First-principles data

| Crystal | Space group | Case | Theory | Energy of disordered spins above the order [meV per spin] | Share of their size that disordered spins keep [%] | Change of pressure as the spins disorder [GPa] |
|---|---|---|---|---|---|---|
| Fe2VO5 | C2/c | transition: Néel | r2SCAN+U | 51 | 100 | 0.5 |